DFT results

Ca3Sb2 (P-3m1) | B3LYP | calculated minimum direct band gap 2.062 eV
RbPbTlBr6 (P312), -0.75% biaxial strain in the (11-20) plane | DD-r2SCANH | calculated minimum direct band gap 3.595 eV
Mg2STe (R3m) | hybrid DFT (HSE06) | calculated minimum direct band gap 2.322 eV
RbLaSe2 (P-3m1) | B3LYP | calculated minimum direct band gap 3.934 eV